r2SCAN predicts that BiC2Hf4Sn (P-6m2) has a permittivity at 633 nm (ε1) of -1.3 and a permittivity at 633 nm (ε2) of 14.